Q: What does HSE06 on r2SCAN geometries give for an In atom (bonded to 5 O at 2.01 to 2.21 Å) in a-InGaZnO4 (low density, 5.24 g/cc) (pristine structure from quench run 2) (remark: such values missed their lab check, which had only other elements; a learned potential made the glass)?
A: The ¹¹⁵In nuclear quadrupole coupling constant (C_Q) is -377 MHz.